Calculations on the gas-phase dissociation SnH2(NHMe2)⁻ (in loosely held pieces) → SnH2⁻ + HNMe2 with ωB97M-V//ωB97X-D3(BJ) (remark: not checked against measurements) yield a fragmentation energy at 0 K of 0.30 eV.
With ωB97M-V//ωB97X-D3(BJ), we obtain for the gas-phase dissociation GeH2(PMe3)⁺ → GeH2⁺ (as loosely held pieces) + PMe3 (remark: not checked against measurements) a fragmentation energy at 0 K of 3.28 eV.
Calculations on the gas-phase dissociation AuMe3⁺ → AuMe2⁺ + CH3 with ωB97M-V//ωB97X-D3(BJ) (remark: not checked against measurements) yield a fragmentation energy at 0 K of 0.97 eV.
With ωB97M-V//ωB97X-D3(BJ), we obtain for the gas-phase reaction P(OH)⁺ → P + OH⁺ (remark: not checked against measurements) a fragmentation energy at 0 K of 8.52 eV.